DFT results

formula  symmetry  case  method  remark  result
vanadium diselenide  -  neutral vanadium vacancy in a sheet, 36-site supercell  PBEsol  -  work function 5.05 eV
monoclinic barium tungstate  P2_1/m  (0 0 1) facet, 7.3 Å thick film  HSE06  -  electron affinity 2.91 eV
Hf2ZrO  C2  -  PBEsol  -  energy of formation -1.47 eV per atom
InRhO3 perovskite  -  (1 0 0) facet, 8.1 Å thick film  PBEsol  -  surface energy 1.60 J/m²
In5As2Sb3  C2/m  neutral In vacancy (site 3 of 3), 30-atom cell  r²SCAN  -  density of states within about 0.4 eV of the Fermi level 0.433 states/eV per atom
hexagonal Zr6MnSnPb  P-6  -  PBEsol  -  volume 21.1 Å³ per atom
Ba2CuP2O8  -  slab cut parallel to the (001) plane, approximately 13 Å thick, with S on the outermost O sites  HSE06  -  ionization potential 7.15 eV
rhombohedral Ca3Cu7ZnAg  R-3m  -  r²SCAN  -  energy of formation -0.12 eV per atom
Na3CrO4  -  slab cut parallel to the (100) plane, with a thickness of about 10 Å, orientation given in the ordered crystal's own axes  HSE06  doubtful  theoretical band gap 0.33 eV
tetragonal Zr6Pb2O  P4/mnc  neutral Zr vacancy (site 1 of 2), pure-element reservoirs, 36-atom supercell  MACE-MPA-0 (machine-learned potential)  doubtful  defect formation energy 0.91 eV
monoclinic MnS6F2  C2/m  atomically thin sheet, 2 layers thick  HSE12s  not the ground state  theoretical band gap 2.72 eV
orthorhombic AlIn3O6  Imm2  -  PBEsol  -  volume 12.6 Å³ per atom